{"compound": "MoF3 adspecies on the Si termination of tetragonal MoSi2(112)", "method": "rev-vdW-DF2", "shortest interfacial Mo–Si bond, adsorbate Mo to surface Si [angstrom]": 2.52, "shortest adsorbate-surface Mo-Mo bond length [angstrom]": 3.31, "shortest interfacial F–Si bond, adsorbate F to surface Si [angstrom]": 1.75, "max. Mo-F bond length (adsorbate) [angstrom]": 2.30}